* gallium arsenide GaAs, slab cut parallel to the (110) plane, ~10 Å thick: PBE VBM depth below vacuum 4.94 eV
* akimotoite (MgSiO₃), (112̄0) facet, film thickness 4.7 Å: r²SCAN VBM depth below vacuum 6.95 eV
* rhombohedral tin hafnium oxide SnHfO₃ in R3̄, 2D sheet, number of layers: 1: HSE06@PBE VBM depth below vacuum 6.19 eV
* monoclinic PtSnS₂Se₂ in P2/m, 2D sheet, number of layers: 1: PBE+D3(BJ) VBM depth below vacuum 5.92 eV
* bismuth telluride Bi₂Te₃, S_{Te} center (6-fold site) in a sheet, site fraction 1/21: HSE06 VBM depth below vacuum 5.87 eV
* ScInN2 in I41/amd, (001) surface, 9.1 Å film: PBEsol VBM depth below vacuum 3.85 eV
* trigonal ordered GaSe₀.₅S₀.₅ in P3m1, 2D sheet, number of layers: 1: HSE06@PBE (remark: doubtful) VBM depth below vacuum 6.42 eV
* tetragonal WO₃ in P4/ncc, (100) facet, film thickness 13.2 Å: PBEsol VBM depth below vacuum 8.62 eV
* rutile HfO₂ in P4₂/mnm, (001) facet, film thickness 4.9 Å: HSE06@PBE VBM depth below vacuum 6.02 eV
* rhombohedral ordered InP₀.₅As₀.₅ in R3m, (112̄0) facet, film thickness 4.3 Å: LDA VBM depth below vacuum 5.38 eV
* ilmenite SnMgO₃, (0001) facet, film thickness 9.4 Å: PBEsol VBM depth below vacuum 6.15 eV
* CuBS2 in I-42d, (110) surface, 3.5 Å film: revTPSS VBM depth below vacuum 5.87 eV